compound & space group & system & functional & remark & result \\
\hline
pristine monoclinic HfO$_{2}$($\bar{1}$11) & - & intact adsorbed BCl3, adsorbed at a surface density of 0.76 × 10¹⁴ per cm² & r2SCAN on r2SCAN+rVV10 geometries & - & vacuum level (VL) shift due to the adsorbate, referenced to the adsorbate-free surface 0.62 eV \\
conversion of In(OH)$_{2}$(OGa(OH)$_{2}$(H$_{2}$O))(H$_{2}$O) into Ga(OH)$_{3}$(H$_{2}$O) and InCl(OH)$_{2}$(H$_{2}$O) by reaction with HCl in water & - & 1 molar in pure water, molecules treated as undissociated, explicit solvent omitted & ωB97M-V/C-PCM//B3LYP-D4 & checked against only a few measurements & ΔG$_{rxn}$ at 25 °C -47.0 kJ/mol \\
Ca$_{2}$In & Pnma & crystal structure from r2SCAN, cell edges b, a, c in order of increasing length & r2SCAN+SOC & - & ballistic conductance per unit area across the (001) plane 0.126 ×10¹⁵ S/m²; ballistic conductance per unit area across the (100) plane 0.184 ×10¹⁵ S/m²; ballistic conductance per unit area across the (010) plane 0.185 ×10¹⁵ S/m²; ballistic conductance per unit area across the (110) plane 0.180 ×10¹⁵ S/m²; ballistic conductance per unit area across the (101) plane 0.163 ×10¹⁵ S/m²; ballistic conductance per unit area across the (011) plane 0.172 ×10¹⁵ S/m² \\
GaN & P63mc & S on N's site at the I1 stacking fault on (0001), charge +1 & r2SCAN & not checked against measurements & dopant segregation energy at the site closest to the fault plane, taken from the side of the polar fault with the lower dopant energy, negative values meaning segregation is favored 0.027 eV; dopant segregation energy at the most favorable site near the fault, taken from the side of the polar fault with the lower dopant energy, negative values meaning segregation is favored -0.021 eV \\